DFT results

[r²SCAN0] elpasolite-type K2NaGaF6 (Fm-3m): ΔEf = -3.17 eV atom⁻¹
[r2SCAN] Cs2KPd3Tl4 (R3m): ΔEf = -0.17 eV atom⁻¹
[r2SCAN] LuCuAl2 (Cmcm): calculated bandgap energy = 0.00 eV
[an independent-particle absorption spectrum (r²SCAN, shifted to HSE06's gap)] LuGaO3 (P6_3/mmc), gap: HSE06, wavelength: 589, thickness: 500: Abbe no. = 44.2